Computed values

crystal  space group  method  remark  result  experiment
Cd3CsLiTe4  R3m, No. 160  r²SCAN  -  heat of formation -0.8 eV atom⁻¹  -
fergusonite YNbO4  C2/c  r2SCAN+U  -  calculated minimum direct band gap 4.31 eV  optical gap 4.4 eV (luminescence excitation spectrum)
CaNi3ScSi4  Amm2, No. 38  r²SCAN  -  calculated density 4.61 g/cm^3; formation energy with respect to competing phases 20 meV per atom; cohesion energy 5.00 eV atom⁻¹; D(E_F) 0.42 per eV per atom  -
AlCs2GaH4  P21/m, No. 11  HSE  -  calculated minimum direct band gap 1.40 eV  -
Al2GdPd  Cmcm, No. 63  r²SCAN  -  calculated density 6.86 g/cm^3; formation energy with respect to competing phases 3 meV per atom; cohesion energy 4.62 eV atom⁻¹; D(E_F) 0.37 per eV per atom  -
BiFeO6PbTi  Imm2, No. 44  r2SCAN+U  -  V/N 13 Å3/atom  -
LaIr3Si2  Cccm  r²SCAN  -  calculated VBM–CBM gap 0.0 eV  -
orthorhombic perovskite O3RhSm  -  GGA-PBE  4f levels left out  calculated minimum direct band gap 0.67 eV  -